| Crystal | Symmetry | Theory | Result |
|---|---|---|---|
| KBeP | C2/m, monoclinic | DFT-r2SCAN | r²SCAN bandgap excluding SOC 2.35 eV |
| TiNbTe4 | C2/m, monoclinic | r2SCAN+rVV10 | reflectance trough wavelength 600 nm; R_min at the reflectivity dip 32 % |